baddeleyite-type hafnium(IV) oxide, Al–Ti complex (Al$_{\mathrm{Hf}}$–Ti$_{\mathrm{Hf}}$), in the q = -1 charge state / r2SCAN (remark: such values missed their lab check) / initial-state O 1s ΔBE referenced to the defect-free host (1 atom, distance to defect center 3.0 Å, algebraic minimum over 2 nonequivalent sites at that distance): -0.38 eV / O 1s BE shift vs. defect-free bulk in the initial-state approximation (single atom 3.0 Å from the defect centre, higher-valued of 2 environments at this distance): -0.15 eV / initial-state O 1s BE shift vs. pristine bulk (one atom, 3.2 Å from defect center): -0.22 eV / initial-state O 1s BE shift vs. pristine bulk (one atom, 3.3 Å from defect center): -0.47 eV / initial-state O 1s BE shift vs. pristine bulk (one atom, 3.7 Å from defect center): -0.29 eV / initial-state O 1s BE shift vs. pristine bulk (one atom, 4.2 Å from defect center): -0.86 eV